Computed values

crystal & symmetry & case & theory & remark & result \\
\hline
cubic In7GeIrO8 & F-43m & H_i & hybrid DFT (HSE06) & - & transition level above valence band (+1/0) 1.38 eV; transition level below conduction band (+1/0) 0.00 eV \\
monoclinic silicon disulfide & P21/c & Cl_S, Wyck. 4e, frac. coords [0.25, 0.14, 0.49] & r2SCAN+rVV10 with HSE06 band edges & further charges may be stable & transition level above valence band (+1/-1) 2.55 eV; transition level below conduction band (+1/-1) 1.53 eV \\
bixbyite indium oxide & - & C_O–Ga_In center & PBE0 & C_O–Ga_In(+6) may not be converged & transition level above valence band (+6/+4) 1.95 eV \\
monoclinic Cu2CdGeTeS3 & Cm & N_Te & hybrid DFT (HSE06) & - & transition level above valence band (0/-1) 0.05 eV; transition level below conduction band (0/-1) 1.15 eV \\
langasite-type La3Ga5SnO14 & - & V_Sn & r2SCAN with HSE06 band edges & By its imaginary polar vibration the perfect crystal would distort at 0 K, and these numbers are for the undistorted form & transition level above valence band (+1/0) 1.32 eV; transition level below conduction band (+1/0) 3.86 eV; transition level above valence band (0/-1) 1.67 eV; transition level below conduction band (0/-1) 3.50 eV \\
monoclinic TlSbP2S6 & P21 & V_P, 2a (0.19, 0.29, 0.33) & hybrid DFT (HSE06) & From another starting structure this defect rearranged the whole cell, so a lower form exists, its energies are upper limits, and its levels may be wrong & transition level above valence band (-1/-3) 1.66 eV; transition level below conduction band (-1/-3) 0.97 eV \\
CuAlP2Se6 & R3 & Br on Se's site, site 9b at 0.01 0.35 0.15 & hybrid DFT (HSE06) & - & transition level above valence band (+1/-1) 1.12 eV; transition level below conduction band (+1/-1) 1.14 eV \\
trigonal LiInMo3O8 & P3m1 & V_Mo & hybrid DFT (HSE06) & - & transition level above valence band (+2/+1) 0.75 eV; transition level below conduction band (+2/+1) 1.93 eV; transition level above valence band (+1/0) 0.98 eV; transition level below conduction band (+1/0) 1.70 eV; transition level above valence band (0/-1) 1.60 eV; transition level below conduction band (0/-1) 1.08 eV \\
orthorhombic NaRhZrO4 & Imma & Na_Rh & r2SCAN with HSE06 band edges & further charges may be stable & transition level above valence band (-1/-2) 0.88 eV; transition level below conduction band (-1/-2) 2.20 eV \\
orthorhombic La(CN2)F & Cmcm & V_N & hybrid DFT (HSE06) & - & transition level above valence band (+1/0) 3.54 eV; transition level below conduction band (+1/0) 0.41 eV \\
trigonal Li2Pt(IO3)6 & P3 & V_O, Wyckoff 3d, x = 0.22, y = 0.12, z = 0.22 & DD-RSH-CAM & - & transition level above valence band (+2/0) 2.27 eV; transition level below conduction band (+2/0) 2.64 eV \\
monoclinic BaBi2B4O10 & P21/c & Sn_Bi, Wyck. 4e, frac. coords [0.27, 0.65, 0.63] & hybrid DFT (HSE06) & - & transition level above valence band (+1/0) 2.11 eV; transition level below conduction band (+1/0) 2.59 eV; transition level above valence band (0/-1) 2.30 eV; transition level below conduction band (0/-1) 2.40 eV \\
CaY2ZrO6 & R3 & Li on Ca's site & r2SCAN with HSE06 band edges & - & transition level above valence band (0/-1) 1.14 eV; transition level below conduction band (0/-1) 5.09 eV \\
rhombohedral Sr3ZnPdO6 & R-3c & Li_Zn & r2SCAN with HSE06 band edges & further charges may be stable & transition level above valence band (0/-1) 0.73 eV; transition level below conduction band (0/-1) 3.10 eV \\
Ba2P2TeO9 & P-1 & C on O's site, site 2i at 0.47 0.7 0.81 & hybrid DFT (HSE06) & - & transition level above valence band (+1/0) 2.76 eV; transition level below conduction band (+1/0) 2.40 eV; transition level above valence band (0/-1) 2.90 eV; transition level below conduction band (0/-1) 2.26 eV; transition level above valence band (-1/-2) 3.23 eV; transition level below conduction band (-1/-2) 1.93 eV \\
SrZn2As2 & P-3m1 & Li on Sr's site & r2SCAN with HSE06 band edges & - & transition level above valence band (0/-1) 0.01 eV; transition level below conduction band (0/-1) 1.13 eV \\